[r²SCAN] TaNb5N6 (P-62m), +1.6% biaxial strain in the (0001) plane: density of states within about 0.4 eV of the Fermi level = 0.195 states/eV per atom
[WC] klockmannite CuSe: density of states within about 0.4 eV of the Fermi level = 0.358 states/eV per atom
[GGA-PBEsol] Ni7CoSi4 (P-3m1, trigonal), at p = 5 GPa: density of states within about 0.4 eV of the Fermi level = 0.560 states/eV per atom
[DFT-LDA] Ni4In7Sb (R3m), +1.2% biaxial strain in the (0001) plane: density of states within about 0.4 eV of the Fermi level = 0.422 states/eV per atom, energy relative to the unstrained cell = 2.347 meV/atom, mean in-plane stress, positive in tension = 1.635 GPa
[DFT-LDA] Ta3Si5C8 (P-4, tetragonal): density of states within about 0.4 eV of the Fermi level = 0.367 states/eV per atom
[DFT-LDA] Al10MoW (P312, trigonal), at p = 4 GPa: density of states within about 0.4 eV of the Fermi level = 0.175 states/eV per atom
[GGA-PBE] ZrAs2 (Pnma, orthorhombic), (100) in-plane biaxial strain of +1.5%: density of states within about 0.4 eV of the Fermi level = 0.205 states/eV per atom, energy relative to the unstrained cell = 5.710 meV/atom, mean in-plane stress, positive in tension = 3.022 GPa
[DFT-LDA] Ta2WMoSe8 (Imm2): density of states within about 0.4 eV of the Fermi level = 0.385 states/eV per atom
[GGA-PBE] Ba2Sr2Sn3Si5 (Cm): density of states within about 0.4 eV of the Fermi level = 0.209 states/eV per atom
[r²SCAN] Nb2TaC3 (C2/m, monoclinic), cell parameters taken from TaNb2N3: density of states within about 0.4 eV of the Fermi level = 0.462 states/eV per atom
[GGA-PBE] Mo3TaAs4 (Cmc21, orthorhombic), [001]–[010] shear strain: +6.75%: density of states within about 0.4 eV of the Fermi level = 0.619 states/eV per atom, energy relative to the unstrained cell = 29.20 meV/atom, shear stress = 8.091 GPa
[PBE+D3] Si8C7Ge (Pm), +2% biaxial strain in the (100) plane: density of states within about 0.4 eV of the Fermi level = 0.078 states/eV per atom